DFT results

When rhombohedral Sb2TeS2 [R3m] is calculated with r2SCAN+rVV10, the V/N is 26.9 A^3/atom.
When trigonal TlGeAsO6 [P-31c] is calculated with r2SCAN+rVV10, the calculated density is 7.53 g/cm³, the energy above the convex hull of competing phases is -23 meV/atom and the E_coh is 4.37 eV atom⁻¹.
We ran r2SCAN meta-GGA on orthorhombic CdTb2S4 [Pnma] and found that its shear modulus of elasticity is 27 GPa and its Young's modulus (Y) is 70 GPa.
We ran r2SCAN meta-GGA on tetragonal ordered Na0.4Li1.6O [P4/nmm] and found that its V/N is 8.7 A^3/atom.
When a silver interstitial in monoclinic SnIn8Hg2Se3S13 [Cm] is calculated with r2SCAN+rVV10, the volume occupied by a single inserted Ag atom is 22.6 Å³ and the net spin moment change of the simulation cell after inserting one silver atom is 0.00 μ_B.
We ran r2SCAN meta-GGA on monoclinic Pt5Ge2 [C2/c] and found that its calculated density is 16.39 g/cm³, its energy above the convex hull of competing phases is 4 meV/atom, its E_coh is 5.51 eV atom⁻¹ and its density of states at the Fermi level is 0.47 per eV per atom.
We ran r2SCAN meta-GGA on the (112) surface of tetragonal NbZr4Ge3 [I4/mcm] and found that its E_vac − EF is 3.56 eV.
When rhombohedral Al2Be15Zr2 [R-3m] is calculated with r2SCAN meta-GGA, the calculated density is 3.17 g/cm³, the energy above the convex hull of competing phases is 68 meV/atom, the E_coh is 4.18 eV atom⁻¹ and the density of states at the Fermi level is 0.23 per eV per atom.
We ran r2SCAN meta-GGA on orthorhombic Ag2GeO3 [Pbcm] and found that its V/N is 14.7 A^3/atom.
We ran r2SCAN meta-GGA on a neutral cobalt vacancy in tetragonal RhCoMnSb [P4/nmm] and found that its vacancy-induced change in total magnetic moment is -2.97 μ_B.
We ran r2SCAN+rVV10 on the (111) surface of orthorhombic Bi14Rh3 [Fddd] and found that its γ_surf is 0.44 J m-2.
We ran r2SCAN meta-GGA on trigonal Ac9Ca18P8NBr36 [P3m1] and found that its shear modulus of elasticity is 8 GPa and its Young's modulus (Y) is 21 GPa.
When orthorhombic AlBiO3 [Pcca] is calculated with r2SCAN meta-GGA, the ε∞ (polaron model input) is 4.37, the static dielectric constant ε0 in the Fröhlich polaron model is 25.5 and the average energy of the polar LO modes is 46 meV.
We ran a fit to the RPA's screening (on r2SCAN's bands) on trigonal CuLuSe2 [P3m1] and found that its range-separation parameter is 1.28 Å⁻¹.
We ran r2SCAN meta-GGA on HfO2 [Pa-3] and found that its bulk modulus B0 is 256 GPa. When HfO2 (PbCl2 type, Pnma) is measured, the bulk modulus is 340 GPa.
When Be15Tl2Ge15P32 [P-4] is calculated with r2SCANh, the computed VBM–CBM gap is 1.52 eV.
We ran r2SCAN+rVV10 on the (0001) surface of 3R-NbSe2 and found that its γ_surf is 0.19 J m-2.
We ran r2SCAN meta-GGA on rhombohedral Fe4MnTiSi2 [R-3m] and found that its shear modulus of elasticity is 155 GPa and its Young's modulus (Y) is 383 GPa.
When hexagonal Zr16C8Te7I [P-6m2] is calculated with r2SCAN meta-GGA, the shear modulus of elasticity is 90 GPa and the Young's modulus (Y) is 221 GPa.
When monoclinic InCaSrNaO4 [P2/c] is calculated with r2SCAN meta-GGA, the net magnetization is 0.00 μB/atom.
We ran HSE06 hybrid DFT on orthorhombic La2SiC [Cmcm] and found that its computed VBM–CBM gap is 0.00 eV.
We ran HSE06, as a correction to r2SCAN on the (011) surface of triclinic YNaP2S6 [P-1] and found that its HSE06 electron affinity is 2.89 eV and its ionization energy of the lowest-energy surface (HSE06) is 6.46 eV.
When Ba2Sr4Hf3O10S2 [Cmce] is calculated with DD-r2SCANH with spin-orbit coupling, the excess of the smallest direct bandgap over the fundamental bandgap at the DD-r2SCANH level is 0.00 eV.
When hexagonal CuBaGe [P6_3/mmc] is calculated with DFT (PBEsol), the net magnetization is 0.00 μB/atom.
When Ca5TeS4 [R-3m] is calculated with r2SCAN meta-GGA, the calculated density is 3.06 g/cm³, the energy above the convex hull of competing phases is 34 meV/atom and the E_coh is 4.77 eV atom⁻¹.
When the (310) surface of cubic MoHf [Pm-3m] is calculated with r2SCAN meta-GGA, the E_vac − EF is 3.64 eV.
We ran HSE06 hybrid DFT on monoclinic BiAs3O6 [P2_1] and found that its computed direct band gap is 3.87 eV, its computed electronic band gap Eg with SOC included is 3.60 eV, its calculated density is 4.76 g/cm³ and its energy above the convex hull of competing phases is 38 meV/atom.
When Ba3MgAu4 [Cmcm] is calculated with r2SCAN meta-GGA, the net magnetization is 0.00 μB/atom.
We ran r2SCAN+U on monoclinic Sc2MnLi2O5 [C2/m] and found that its computed direct band gap is 2.75 eV.
We ran r2SCAN meta-GGA on hexagonal B2O3 [P6_3/m] and found that its calculated density is 2.00 g/cm³, its energy above the convex hull of competing phases is 27 meV/atom and its E_coh is 6.70 eV atom⁻¹. When B2O3 (amorphous) is measured, the density is 1812 kg/m³, or 1.812 g/cm³ (298 K). When B2O3 (phase not stated) is measured, the cohesive energy is 748.81 kcal/mol (single crystal, 0 K).
We ran r2SCAN+rVV10 on trigonal Bi2Sn4Cu5 [P-3m1] and found that its shear modulus of elasticity is 28 GPa and its Young's modulus (Y) is 74 GPa.
When trigonal HfLaSbO6 [P312] is calculated with HSE06 hybrid DFT, the computed direct band gap is 5.25 eV.